According to DFT-r2SCAN, the (110) surface plane of Y2MgCu2 (P4/mbm, No. 127) has a work function of 3.45 eV.